DFT results

HfSiC2 in R3m, rhombohedral, neutral Si vacancy (VSi), 28-atom cell
functional: r2SCAN meta-GGA
net spin magnetic moment per cell: 2.049 μ_B
largest on-site spin moment: 0.281 μ_B

cristobalite-like BPO4, Si replacing P (SiP), 1 in 5
functional: DFT (PBE)
net spin magnetic moment per cell: 1 μ_B
largest on-site spin moment: 0.169 μ_B

scheelite-type AgReO4, neutral Ag vacancy (VAg), 24-atom cell
functional: LDA+U
net spin magnetic moment per cell: 0.986 μ_B
largest on-site spin moment: 0.190 μ_B

TiMoS4 in P-6m2, hexagonal, Fe replacing Mo (FeMo), 1 in 4
functional: rev-vdW-DF2
net spin magnetic moment per cell: 1.149 μ_B
largest on-site spin moment: 0.943 μ_B

GeSSe in Cc, monoclinic, Sb replacing Se (SbSe), 12.5% Sb
functional: DFT (PBEsol)
remark: doubtful
net spin magnetic moment per cell: 1 μ_B
largest on-site spin moment: 0.254 μ_B

Na2MgC2O6 in R-3, Hg substituting for Na, 1 in 8
functional: r2SCAN meta-GGA
net spin magnetic moment per cell: 0.999 μ_B
largest on-site spin moment: 0.421 μ_B

PbCdI4 in R-3m, rhombohedral, Al replacing Pb (AlPb), 1 in 4
functional: PBE+D3(BJ)
remark: doubtful
net spin magnetic moment per cell: 0.926 μ_B
largest on-site spin moment: 0.335 μ_B

MgAl2S2Se2 in R-3m, rhombohedral, In replacing Mg (InMg), under -2.4% of biaxial strain in the (0001) plane (on the ordered crystal's own axes), 1 in 4
functional: PBE+D3
remark: doubtful
net spin magnetic moment per cell: 0.378 μ_B
largest on-site spin moment: 0.117 μ_B

YSc2InN4 in P4mm, Ti substituting for Sc (site 1 of 2), 1 in 8
functional: DFT (PBEsol)
remark: doubtful
net spin magnetic moment per cell: 0.474 μ_B
largest on-site spin moment: 0.163 μ_B

ordered ZnS0.875Se0.125 in P3m1, trigonal, Cl replacing S (ClS) (site 2 of 7), 14.3% Cl
functional: r2SCAN meta-GGA
remark: doubtful
net spin magnetic moment per cell: 0.225 μ_B
largest on-site spin moment: 0.072 μ_B

ordered Si2.5Ge0.5N4 in Pm, monoclinic, neutral N vacancy (VN) (site 8 of 8), 28-atom cell
functional: r2SCAN meta-GGA
remark: doubtful
net spin magnetic moment per cell: 0.333 μ_B
largest on-site spin moment: 0.059 μ_B

InGaAlP3 in Cm, monoclinic, neutral Ga vacancy (VGa), 36-atom cell
functional: PBE0
remark: doubtful
net spin magnetic moment per cell: 3 μ_B

ordered Hf0.5Zr0.5O2 in Pc, monoclinic, N replacing O (NO) (site 2 of 4), 6.25% N
functional: mBJ
net spin magnetic moment per cell: 1 μ_B
largest on-site spin moment: 0.551 μ_B

Ta2O5 in Pbam, N substituting for O (site 1 of 3), 1 in 20
functional: DFT (PBE)
net spin magnetic moment per cell: 1 μ_B
largest on-site spin moment: 0.801 μ_B

InGa3O6 in R3, neutral In vacancy, 40-atom cell
functional: r2SCAN meta-GGA
net spin magnetic moment per cell: 3 μ_B
largest on-site spin moment: 0.618 μ_B

AlBN2 in Pm, monoclinic, neutral B vacancy (VB), 32-atom cell
functional: DFT (PBEsol)
net spin magnetic moment per cell: 0.981 μ_B
largest on-site spin moment: 0.212 μ_B